Task: estimate the r2SCAN result for the hafnium zirconium platinum antimonide Hf2ZrPt4Sb4 (space group I-42m).
Answer: distance to the convex hull 0.0 meV atom⁻¹, cohesive energy 5.65 eV per atom, ρ 11.25 g/cc and formation energy per atom including spin-orbit coupling -0.969 eV per atom

Q: What does r2SCAN give for PrB4 (space group P4/mbm)?
A: The K0 is 178 GPa.

Task: estimate the r2SCAN result for the zinc manganese titanium sulfide ZnMnTiS4 (space group Imma).
Answer: net spin moment 0.00 Bohr magnetons per atom

Task: estimate the r2SCAN result for the Rh-Ir-Cu compound Rh4IrCu (space group C2/m).
Answer: average Bader volume of Rh 13.9 Å^3, average Bader volume of Ir 14.9 Å^3 and average Bader volume of Cu 10.7 Å^3

Q: What does r2SCAN give for PbLi2SiSe3S (space group Cm)?
A: The distance to the convex hull is 14 meV atom⁻¹, the cohesive energy is 3.62 eV per atom, the ρ is 4.69 g/cc and the formation energy per atom including spin-orbit coupling is -0.941 eV per atom.

Q: What does r2SCAN+rVV10 give for the titanium fluoride Ti2F13 (space group P-1)?
A: The spin polarization of the current is -100 %.

Q: What does r2SCAN give for the Ba-Ir-Pt-Ag compound Ba8IrPt2Ag (space group P2/m)?
A: The theoretical band gap is 0.00 eV.

Q: What does r2SCAN give for the rubidium indium chromium oxide RbInCr2O8 (space group C2/m)?
A: The ΔEf is -1.94 eV per atom.